Relaxed structures from a DFT study of the reaction La-O + H2O → La-OH + H-O of one molecule with one La-O bond in amorphous La2Hf2O7

They can include metastable forms, forms that only their symmetry keeps from distorting, and reference structures, such as a clean host or a free molecule. Many lattices were held, and may come from another functional. Learned potentials proposed many of the starting structures, and made any amorphous part.

A cell of the film with the gas or its products, at a minimum along the reaction's path (2 H, 20 Hf, 20 La and 71 O atoms), relaxed in r2SCAN+rVV10:
113
Lattice="11.8788 0.213 0.0345 0.2146 11.7602 0.1071 0.031 0.102 11.602" pbc="T T T"
O 4.247 0.808 0.239
O 1.004 7.296 0.212
O 11.259 2.666 0.256
O 9.138 4.997 0.297
O 6.915 8.06 0.283
O 8.335 1.943 0.366
O 1.424 0.873 0.88
O 5.243 3.847 0.916
O 1.448 4.64 0.853
O 4.535 9.765 0.932
Hf 9.59 3.241 1.284
Hf 3.499 4.949 1.294
O 10.188 10.899 1.398
Hf 3.035 11.189 1.44
La 7.063 5.692 1.501
O 4.779 6.823 1.505
Hf 0.906 2.76 1.582
Hf 8.288 0.238 1.733
Hf 4.766 1.991 1.785
O 9.61 7.918 1.815
O 2.958 2.941 1.942
La 11.679 6.576 1.872
Hf 5.751 8.541 2.073
O 7.31 10.056 2.287
O 11.133 4.204 2.373
O 6.621 1.358 2.494
O 1.706 10.202 2.527
O 9.678 1.606 2.591
O 8.229 3.9 2.649
O 3.879 0.396 2.84
O 3.159 5.549 3.16
O 7.219 7.536 3.216
Hf 8.833 8.976 3.343
O 0.599 1.984 3.444
La 11.51 11.584 3.464
O 4.716 9.241 3.628
O 4.867 2.869 3.798
Hf 6.934 2.986 3.934
O 6.205 4.938 3.884
O 0.698 7.057 3.856
O 10.816 9.332 3.897
O 8.8 11.144 3.925
La 5.966 11.125 4.32
La 2.399 8.867 4.354
La 10.53 3.382 4.512
La 2.651 1.629 4.564
Hf 4.249 4.906 4.623
H 1.747 6.318 4.824
O 7.01 1.395 5.2
Hf 11.156 7.852 5.238
O 8.979 8.073 5.226
O 10.363 1.131 5.27
O 10.723 5.754 5.348
O 8.246 3.802 5.387
O 1.693 11.259 5.365
O 2.411 6.199 5.591
La 7.348 6.259 5.555
O 4.211 0.274 5.746
O 3.242 3.595 5.761
O 5.086 6.287 5.776
Hf 8.816 11.886 5.896
O 0.752 8.597 6.124
H 1.855 5.762 6.309
O 7.315 10.605 6.344
O 3.613 9.244 6.365
O 10.126 10.65 6.888
Hf 3.056 10.991 6.993
O 1.848 1.57 7.058
La 11.616 0.52 7.19
O 10.545 3.38 7.154
Hf 10.887 5.461 7.343
La 5.676 1.247 7.375
Hf 8.351 3.35 7.395
O 0.983 4.914 7.419
O 10.833 7.546 7.412
O 8.296 1.318 7.59
Hf 2.509 3.498 7.63
La 4.13 7.351 7.592
La 8.676 8.989 7.633
O 6.421 3.598 7.667
O 8.802 5.384 7.759
O 6.677 7.428 7.804
O 1.401 10.411 8.082
Hf 0.433 8.666 8.182
O 3.569 5.135 8.356
O 4.029 2.498 8.547
O 4.25 11.404 8.604
O 1.922 7.664 8.962
O 0.586 0.728 9.483
O 8.69 3.303 9.536
O 10.923 5.287 9.491
O 7.439 9.604 9.549
O 6.264 1.156 9.63
La 11.224 2.818 9.582
O 1.648 3.268 9.585
La 5.196 4.13 9.709
O 4.822 8.399 9.744
O 11.077 9.459 9.713
O 9.984 0.594 9.765
O 8.828 7.428 9.834
Hf 6.683 7.68 9.84
La 2.717 1.104 9.938
Hf 8.913 5.442 9.922
Hf 8.192 1.281 10.114
La 1.438 5.576 10.054
O 6.864 5.682 10.373
La 5.711 10.824 10.562
O 3.586 5.726 11.009
La 11.94 11.2 11.122
O 2.441 10.579 11.176
La 3.108 8.259 11.316
La 9.099 9.258 11.422
O 7.91 11.435 11.542

A cell of the film with the gas or its products, at a minimum along the reaction's path (2 H, 20 Hf, 20 La and 71 O atoms), relaxed in r2SCAN+rVV10:
113
Lattice="11.8788 0.213 0.0345 0.2146 11.7602 0.1071 0.031 0.102 11.602" pbc="T T T"
O 0.928 7.288 0.14
O 11.252 2.688 0.247
O 4.195 0.805 0.259
O 9.208 5.047 0.34
O 6.91 8.079 0.297
O 8.283 1.964 0.393
O 5.214 3.835 0.929
O 1.421 4.629 0.859
O 1.309 0.787 1.028
O 4.524 9.751 0.961
Hf 9.577 3.225 1.283
Hf 3.463 4.934 1.331
O 10.172 10.867 1.421
La 7.038 5.681 1.524
Hf 3.01 11.16 1.489
Hf 0.877 2.745 1.612
La 11.468 6.5 1.611
O 4.796 6.807 1.579
Hf 8.292 0.239 1.759
Hf 4.75 1.979 1.805
O 9.566 7.933 1.754
O 2.926 2.921 1.944
Hf 5.777 8.542 2.077
O 7.314 10.072 2.31
O 11.114 4.194 2.381
O 6.61 1.353 2.522
O 9.719 1.587 2.565
O 1.768 10.084 2.588
O 8.225 3.879 2.669
O 3.867 0.391 2.865
O 3.063 5.575 3.184
O 7.265 7.542 3.217
Hf 8.858 8.989 3.323
O 0.596 2.025 3.498
La 11.58 11.545 3.46
O 0.655 6.906 3.712
O 4.765 9.218 3.659
O 4.84 2.889 3.794
O 10.876 9.238 3.835
O 6.18 4.962 3.862
H 1.302 6.188 3.892
O 8.841 11.125 3.944
Hf 6.895 3.001 3.952
La 5.963 11.125 4.343
La 2.528 8.653 4.371
La 10.506 3.367 4.513
La 2.663 1.689 4.588
Hf 4.223 5.035 4.674
O 7.018 1.405 5.215
Hf 11.131 7.811 5.241
O 9.013 8.111 5.227
O 10.364 1.129 5.253
O 8.216 3.816 5.413
O 10.729 5.747 5.356
O 1.67 11.328 5.411
La 7.424 6.259 5.529
O 2.737 6.425 5.68
O 4.21 0.304 5.755
O 3.268 3.676 5.777
O 5.235 6.337 5.79
Hf 8.832 11.889 5.908
H 1.976 6 6.122
O 0.774 8.527 6.068
O 3.678 9.245 6.343
O 7.32 10.621 6.365
O 10.149 10.65 6.869
O 1.814 1.67 7.047
Hf 3.078 10.964 6.962
La 11.675 0.532 7.127
O 10.541 3.387 7.154
La 5.686 1.24 7.398
Hf 8.35 3.357 7.42
Hf 10.901 5.452 7.367
O 10.817 7.551 7.386
O 0.983 4.929 7.461
O 8.311 1.323 7.62
Hf 2.519 3.543 7.636
La 4.154 7.324 7.591
O 6.428 3.585 7.73
La 8.681 9.003 7.655
O 8.814 5.383 7.792
O 6.723 7.448 7.839
O 1.422 10.391 8.046
Hf 0.445 8.66 8.148
O 3.596 5.137 8.444
O 4.027 2.494 8.543
O 4.241 11.397 8.597
O 1.927 7.676 8.958
O 0.585 0.698 9.47
O 10.934 5.291 9.513
La 11.238 2.798 9.571
O 1.659 3.252 9.608
O 8.706 3.309 9.571
O 7.427 9.618 9.569
O 6.242 1.162 9.663
O 11.076 9.458 9.664
La 5.204 4.096 9.759
O 4.82 8.401 9.791
O 9.965 0.582 9.862
La 2.72 1.092 9.92
Hf 8.925 5.452 9.947
O 8.834 7.435 9.864
Hf 6.682 7.679 9.858
La 1.469 5.568 10.029
Hf 8.175 1.295 10.14
O 6.874 5.677 10.413
La 5.689 10.817 10.588
O 3.572 5.755 11.076
La 11.932 11.171 11.114
O 2.432 10.582 11.204
La 3.086 8.254 11.333
La 9.079 9.311 11.399
O 7.882 11.452 11.575

A cell of the film with the gas or its products, at a minimum along the reaction's path (2 H, 20 Hf, 20 La and 71 O atoms), relaxed in r2SCAN+rVV10:
113
Lattice="11.8573 -0.4144 -0.0986 -0.4156 11.5964 -0.2173 -0.1021 -0.2218 11.5082" pbc="T T T"
Hf 4.116 6.203 -0.152
Hf 10.381 7.229 -0.078
O 10.472 3.686 0.018
O 11.211 9.08 -0.014
O 1.075 2.121 0.112
O 5.165 4.431 0.148
O 6.855 8.747 0.294
O 4.05 1.826 0.355
O 7.75 3.574 0.552
O 1.852 11.25 0.56
La 0.945 4.461 0.663
O 10.37 1.016 0.908
La 8.471 10.746 0.885
La 1.731 8.966 1.005
O 4.27 9.622 1.026
O 3.046 5.367 1.516
La 7.315 5.69 1.468
O 5.109 6.934 1.555
Hf 4.199 3.503 1.7
O 9.476 7.319 1.734
La 0.497 0.675 2.024
La 9.33 2.695 2.136
Hf 5.834 8.803 2.077
La 4.322 0.133 2.262
O 10.328 10.393 2.369
O 2.425 2.8 2.48
O 5.441 2.196 2.557
O 11.619 3.575 2.73
O 7.789 9.268 2.816
O 8.408 0.65 2.916
O 2.636 7.953 2.978
O -0.112 8.387 3.123
O 5.635 10.575 3.073
O 5.098 4.695 3.204
O 8.628 4.923 3.21
Hf 9.742 8.744 3.248
O 1.8 10.725 3.184
Hf 3.897 6.369 3.349
La 10.932 5.683 3.877
O 5.554 7.672 3.972
Hf 1.333 3.418 4.084
O 2.297 5.224 4.124
Hf 7.238 11.099 4.115
O 0.582 1.413 4.349
Hf 1.449 8.956 4.339
O 4.233 0.56 4.657
La 5.195 2.794 4.817
O 9.647 7.444 4.776
Hf 2.294 0.409 5.044
O 9.001 10.256 4.981
O 2.673 2.515 5.337
La 7.652 6.041 5.327
O 6.91 1.005 5.502
O 0.422 4.607 5.54
O 3.813 6.544 5.475
O 3.151 9.312 5.501
O 0.731 7.453 5.603
O 0.622 10.449 5.571
O 6.444 9.724 5.776
O 9.911 2.218 6.04
Hf 4.881 8.242 6.03
O 9.852 5.123 6.121
O 6.673 4.162 6.156
Hf 2.01 5.924 6.199
La 11.052 0.148 6.254
Hf 8.24 9.563 6.835
La 5.201 -0.04 6.904
O 2.771 0.413 7.038
Hf 11.021 3.597 6.958
O 5.97 6.848 7.049
La 10.716 7.164 7.116
O 8.413 7.576 7.105
O 4.696 2.487 7.241
La 7.878 2.423 7.287
O 2.805 4.463 7.317
O 0.485 2.382 7.379
Hf 2.637 2.452 7.481
O 10.274 9.558 7.519
O 8.927 -0.018 7.632
O 4.478 9.329 7.736
La 2.089 9.741 7.722
O 2.586 7.193 7.808
La 5.041 4.918 7.947
O 0.31 5.686 8.079
O 6.45 0.85 8.606
O 9.838 3.518 8.618
O 7.158 9.498 8.652
O 0.502 8.52 9.033
H 0.5 4.461 9.126
O 6.983 3.941 9.184
La 7.421 7.199 9.255
O 2.78 2.286 9.444
Hf 1.544 6.736 9.438
Hf 7.97 -0.181 9.483
Hf 10.881 9.506 9.531
O 3.212 10.938 9.537
H 1.525 3.304 9.641
O 9.762 7.678 9.582
O 0.728 -0.13 9.664
O 0.594 3.688 9.752
O 5.301 6.539 9.917
O 8.518 1.728 10.038
O 9.341 10.731 10.085
La 10.938 1.364 10.168
La 4.848 9.374 10.226
Hf 8.755 3.813 10.342
O 2.558 5.187 10.254
La 5.931 2.101 10.628
Hf 2.446 0.703 10.687
O 2.871 7.735 10.767
O 8.604 5.773 10.948
O 6.779 -0.269 11.136
O 0.212 6.573 11.338

A cell of the film after the reaction (2 H, 20 Hf, 20 La and 71 O atoms), relaxed in r2SCAN+rVV10:
113
Lattice="11.8573 -0.4144 -0.0986 -0.4156 11.5964 -0.2173 -0.1021 -0.2218 11.5082" pbc="T T T"
Hf 10.488 7.233 -0.073
O 11.384 9.069 0.018
O 0.92 1.891 0.051
O 5.316 4.397 0.219
H 9.861 1.613 0.331
O 4.105 1.874 0.295
O 6.824 8.685 0.282
La 1.056 4.248 0.519
O 1.948 11.185 0.469
O 8.184 3.737 0.602
La 1.809 8.845 0.932
O 4.239 9.599 1.028
La 8.132 10.947 1.084
O 10.17 1.235 1.183
La 7.462 5.724 1.369
O 7.412 1.424 1.542
O 3.085 5.317 1.482
O 5.101 6.897 1.529
Hf 4.234 3.531 1.72
O 9.522 7.21 1.717
La 0.428 0.449 1.84
Hf 5.798 8.757 2.04
H 6.627 1.605 2.131
La 4.23 0.102 2.281
O 10.161 10.381 2.308
O 2.417 2.783 2.371
O 11.615 3.661 2.61
O 5.32 2.163 2.717
O 5.887 10.77 2.742
La 9.14 2.665 2.805
O 7.719 9.103 2.819
O 2.586 7.889 2.967
O -0.15 8.414 3.076
O 1.778 10.709 3.133
O 5.109 4.679 3.241
Hf 9.664 8.707 3.213
O 8.552 4.955 3.302
Hf 3.911 6.354 3.343
O 8.879 0.549 3.756
La 10.963 5.749 3.756
Hf 1.284 3.399 3.94
O 5.439 7.782 3.963
O 0.545 1.389 4.124
O 2.393 5.109 4.106
Hf 1.411 8.953 4.301
Hf 7.068 10.989 4.323
O 4.163 0.482 4.696
O 9.643 7.384 4.723
La 4.976 2.79 4.934
Hf 2.216 0.379 5.049
O 8.905 9.994 4.995
O 2.515 2.466 5.339
La 7.63 6.027 5.336
O 0.403 4.61 5.4
O 3.809 6.526 5.455
O 0.722 7.403 5.515
O 3.066 9.273 5.54
O 0.516 10.44 5.478
La 10.704 0.277 5.604
O 6.725 0.97 5.587
O 9.832 2.443 5.624
O 6.382 9.719 5.878
O 9.769 5.179 6.147
Hf 2.005 5.879 6.138
Hf 4.816 8.228 6.077
O 6.547 4.127 6.172
Hf 10.97 3.678 6.807
Hf 8.305 9.505 6.901
O 2.663 0.407 7.05
O 5.936 6.826 7.07
La 10.753 7.181 7.053
O 8.424 7.521 7.117
La 5.114 0.02 7.192
La 7.848 2.445 7.231
O 0.283 2.348 7.312
O 2.8 4.422 7.257
O 4.533 2.42 7.415
Hf 2.454 2.445 7.504
O 9 0.008 7.551
O 10.263 9.498 7.584
La 2.016 9.732 7.75
O 2.58 7.113 7.775
O 4.434 9.281 7.792
O 0.28 5.648 7.946
La 5.032 4.874 7.995
O 9.821 3.254 8.394
O 6.64 0.94 8.686
O 7.265 9.484 8.698
O 0.5 8.394 9.022
O 7.187 3.9 9.193
La 7.493 7.13 9.273
O 2.109 2.245 9.424
Hf 1.506 6.577 9.363
O 3.393 11.101 9.399
O 0.528 11.251 9.354
Hf 8.177 -0.179 9.477
La 11.347 1.388 9.509
Hf 10.924 9.488 9.568
O 9.772 7.741 9.653
O 5.374 6.406 9.919
O 8.769 1.649 10.245
O 2.547 5.044 10.239
La 4.914 9.355 10.187
O 9.545 10.845 10.176
Hf 8.994 3.747 10.281
Hf 2.537 0.676 10.657
O 10.927 3.416 10.747
O 2.928 7.619 10.693
La 6.294 2.036 10.916
O 8.821 5.727 10.856
O 6.839 -0.441 10.976
Hf 4.031 5.915 11.327
O 0.289 6.534 11.339

A cell of the film after the reaction (2 H, 20 Hf, 20 La and 71 O atoms), relaxed in r2SCAN+rVV10:
113
Lattice="11.8788 0.213 0.0345 0.2146 11.7602 0.1071 0.031 0.102 11.602" pbc="T T T"
O 11.585 3.322 0.132
O 4.086 0.867 0.206
O 0.978 7.215 0.162
O 9.125 4.932 0.26
O 7.924 2.012 0.472
O 4.429 9.758 0.937
Hf 9.675 3.01 1.006
O 5.266 3.821 0.998
O 1.572 4.736 1.094
O 1.125 0.779 1.206
Hf 3.593 5.034 1.343
O 4.968 6.753 1.448
O 10.042 10.666 1.533
Hf 2.935 11.196 1.472
La 7.171 5.512 1.564
Hf 8.238 0.236 1.75
Hf 0.933 2.844 1.701
O 9.609 7.895 1.736
Hf 4.754 1.948 1.796
La 11.566 6.45 1.763
Hf 5.829 8.522 1.974
O 3.006 2.967 2.1
O 7.306 10.041 2.284
O 9.849 1.456 2.352
O 11.073 4.129 2.377
O 6.56 1.222 2.625
O 8.342 3.655 2.628
O 1.818 10.001 2.583
O 3.856 0.372 2.831
O 7.294 7.5 3.099
O 3.268 5.805 3.245
Hf 8.909 9.011 3.272
La 11.645 11.562 3.369
O 0.633 2.094 3.607
O 0.622 7.059 3.638
O 4.833 9.151 3.561
O 6.309 4.904 3.824
O 4.933 2.821 3.883
Hf 7.005 2.925 3.964
O 10.826 9.41 3.985
O 8.687 11.127 4.003
La 2.616 8.347 4.121
La 6.011 11.057 4.312
La 10.485 3.396 4.451
Hf 4.345 4.81 4.508
La 2.704 1.673 4.617
O 10.349 1.063 5.184
Hf 11.287 7.812 5.151
O 9 8.05 5.179
O 7.131 1.41 5.314
O 10.79 5.753 5.325
O 8.218 3.875 5.403
O 1.775 11.337 5.394
La 7.314 6.284 5.524
O 4.296 0.26 5.739
O 3.091 3.812 5.691
O 4.937 6.239 5.69
O 1.027 8.334 6.039
Hf 8.871 11.842 5.955
O 3.778 9.072 6.176
O 7.34 10.596 6.503
Hf 3.212 10.779 6.827
La 11.837 0.533 6.939
O 10.189 10.644 7.041
O 1.876 1.68 7.075
O 10.54 3.422 7.111
Hf 10.928 5.475 7.327
La 5.764 1.157 7.437
Hf 8.377 3.362 7.402
O 10.915 7.586 7.35
La 8.806 8.818 7.546
Hf 2.562 3.573 7.636
O 0.961 4.851 7.638
La 4.059 7.232 7.622
O 8.451 1.329 7.712
O 6.44 3.532 7.7
O 8.806 5.436 7.722
O 6.604 7.381 7.731
O 1.588 10.346 7.995
Hf 0.547 8.633 8.156
H 6.718 10.01 8.273
O 3.701 5.063 8.436
O 4.058 2.401 8.483
O 4.341 11.263 8.527
H 9.831 11.139 8.803
O 1.949 7.557 8.983
O 7.091 9.713 9.138
O 0.29 0.625 9.284
La 11.294 2.919 9.53
O 8.697 3.373 9.529
O 10.867 5.424 9.486
La 2.598 0.907 9.639
O 1.769 3.146 9.622
O 4.693 8.284 9.689
O 9.514 11.267 9.723
O 6.299 1.266 9.751
La 5.265 3.914 9.783
O 8.702 7.526 9.756
Hf 6.565 7.639 9.771
O 11.332 9.361 9.761
Hf 8.887 5.469 9.896
Hf 8.265 1.256 10.18
La 1.422 5.459 10.185
O 6.815 5.707 10.371
La 5.695 10.898 10.745
O 10.132 1.537 11.095
O 3.57 5.709 11.069
La 2.945 8.335 11.219
O 2.286 10.684 11.192
La 11.754 11.307 11.16
La 9.115 9.283 11.379
O 6.845 8.567 11.615
O 7.855 11.423 11.603

A cell of the film after the reaction (2 H, 20 Hf, 20 La and 71 O atoms), relaxed in r2SCAN+rVV10:
113
Lattice="11.8788 0.213 0.0345 0.2146 11.7602 0.1071 0.031 0.102 11.602" pbc="T T T"
O 4.143 0.785 0.146
O 0.964 7.351 0.109
O 11.423 2.638 0.22
O 6.964 7.998 0.214
O 8.391 1.896 0.285
O 9.152 4.959 0.273
O 5.304 3.866 0.871
O 1.473 4.682 0.875
O 4.579 9.781 0.868
Hf 9.658 3.17 1.188
Hf 3.546 4.958 1.288
O 10.262 10.812 1.279
La 7.121 5.661 1.462
O 4.755 6.868 1.481
Hf 4.814 1.935 1.642
Hf 0.923 2.855 1.632
Hf 2.999 11.111 1.551
Hf 8.392 0.19 1.658
La 11.621 6.568 1.724
O 9.563 7.855 1.743
O 1.242 0.736 1.8
O 2.996 2.911 1.751
Hf 5.825 8.546 1.95
O 7.411 10.001 2.189
O 11.111 4.193 2.294
O 6.69 1.319 2.376
O 9.855 1.529 2.45
O 8.308 3.798 2.624
O 2.011 9.749 2.575
O 4.009 0.362 2.778
O 3.253 5.555 3.183
O 7.238 7.481 3.168
Hf 8.873 8.902 3.316
La 11.646 11.389 3.384
O 4.886 2.839 3.578
O 4.876 9.167 3.577
O 0.712 6.843 3.693
O 0.872 2.781 3.763
O 10.875 9.202 3.793
O 8.903 11.098 3.827
Hf 6.933 2.937 3.856
O 6.226 4.901 3.914
La 2.792 8.093 4.122
H 1.254 3.586 4.213
La 6.075 11.07 4.223
La 10.366 3.427 4.463
La 2.829 1.59 4.551
Hf 4.284 4.689 4.641
O 10.413 1.135 5.116
O 7.039 1.344 5.088
Hf 11.297 7.715 5.112
H 1.551 5.137 5.247
O 9.05 7.937 5.159
O 10.843 5.648 5.317
O 1.684 11.447 5.334
O 8.167 3.807 5.381
O 2.207 4.427 5.371
La 7.232 6.322 5.524
O 4.276 0.142 5.64
O 4.745 6.353 5.603
Hf 8.888 11.87 5.828
O 4.141 3.163 6.027
O 1.01 8.307 5.974
O 3.661 9.074 6.183
O 7.475 10.481 6.186
O 10.243 10.65 6.763
Hf 3.107 10.807 6.781
O 1.84 1.77 6.949
La 11.75 0.612 6.997
O 10.549 3.371 7.102
La 5.586 1.404 7.25
Hf 10.932 5.443 7.335
O 10.895 7.531 7.285
Hf 8.369 3.366 7.382
Hf 2.599 3.609 7.45
O 8.291 1.323 7.481
O 0.974 4.946 7.599
La 8.83 8.982 7.574
O 8.837 5.396 7.734
La 4.129 7.357 7.653
O 6.625 7.367 7.721
O 6.48 3.665 7.782
O 1.437 10.376 7.908
Hf 0.519 8.616 8.009
O 3.62 5.191 8.339
O 4.216 11.338 8.432
O 4.036 2.537 8.579
O 1.977 7.711 8.952
O 0.603 0.683 9.377
O 6.271 1.12 9.527
La 11.311 2.81 9.499
O 1.726 3.253 9.529
O 8.763 3.276 9.507
O 10.927 5.277 9.512
O 11.06 9.395 9.469
O 7.466 9.571 9.464
O 9.988 0.576 9.674
La 5.187 4.126 9.74
La 2.75 1.055 9.756
O 8.846 7.406 9.765
Hf 6.718 7.659 9.758
O 4.858 8.419 9.755
Hf 8.928 5.412 9.884
Hf 8.202 1.261 10.02
La 1.474 5.548 9.986
O 6.889 5.679 10.36
La 5.723 10.82 10.448
La 11.867 11.066 10.89
O 3.59 5.761 11.021
La 3.086 8.284 11.326
O 2.317 10.696 11.288
La 9.074 9.223 11.382
O 7.933 11.409 11.466
